Computed values

We ran vdW-DF3-opt2 on Zr2TiMoC4 in P-1 and found that its average DOS within approximately ±0.4 eV of the Fermi level is 0.345 states/eV per atom.
We ran DFT-PBEsol on Fe(Al) in Al4IrYSi2 in P4/mmm, #123 (1/16 substitution) and found that its average DOS within approximately ±0.4 eV of the Fermi level is 0.324 states/eV per atom, its spin polarisation near the Fermi level is -9.24 %, its net spin magnetic moment per cell is 1.643 μB and its maximum local spin moment is 1.763 μB.
We ran HSE06+D3(BJ) on Se(Te) (site 1 of 2) in ordered SnS1.5Te0.5 in P1, #1 (1/4 substitution) and found that its average DOS within approximately ±0.4 eV of the Fermi level is 0.052 states/eV per atom.
When In3Ag3Y3Sr2Ba in Imm2, #44 is calculated with HSE12, the average DOS within approximately ±0.4 eV of the Fermi level is 0.495 states/eV per atom.
We ran DFT-PBEsol on Se(S)[0] in Cd3S2Se in Immm, #71 (supercell size: 30 atoms) and found that its average DOS within approximately ±0.4 eV of the Fermi level is 0.229 states/eV per atom.
When D011 Al3Ni is calculated with HISS, the average DOS within approximately ±0.4 eV of the Fermi level is 0.218 states/eV per atom.
We ran DFT (LDA) on a neutral C interstitial in ScZr4Se8 in R-3m (26-atom cell) and found that its average DOS within approximately ±0.4 eV of the Fermi level is 0.322 states/eV per atom.
We ran LAK on NaLi3B4C4 in P-6m2 and found that its average DOS within approximately ±0.4 eV of the Fermi level is 0.028 states/eV per atom and its enthalpy of mixing ΔH_mix from the P-6m2 end members NaBC and LiBC is 29.11 meV/atom.
We ran rVV10 on Ge(Sn) (next to 5 Se and 1 Te) in ordered SnSe1.5Te0.5 in Pm, #6 (1/8 substitution) (remark: doubtful: it relaxed to a cell whose proportions differ from the given one's by over 8%) and found that its average DOS within approximately ±0.4 eV of the Fermi level is 0.506 states/eV per atom.
When Cr2WV in Fm-3m, #225 is calculated with revTPSS, the average DOS within approximately ±0.4 eV of the Fermi level is 0.607 states/eV per atom.
When Ag3Sc3Mg2 in C2/m, #12 is calculated with HISS, the average DOS within approximately ±0.4 eV of the Fermi level is 0.500 states/eV per atom.
When Hf(Zr) in Nb3ZrC3 in R3m, #160 (1/4 substitution) is calculated with DFT-PBEsol, the average DOS within approximately ±0.4 eV of the Fermi level is 0.540 states/eV per atom.